DFT results

Within vdW-DF2, NH3 adsorbed on Ru(0001), with a quarter layer of O in hcp hollows (2×2) (coverage 0.99 per nm², intact) is found to have a shortest bond from adsorbate N to surface Ru of 2.28 Å.
Zr(NMe2)4 adsorbed on bare RuAl(110) (coverage 1.00 per nm², intact) was studied in rev-vdW-DF2, where its shortest bond from adsorbate N to surface Ru equals 2.22 Å.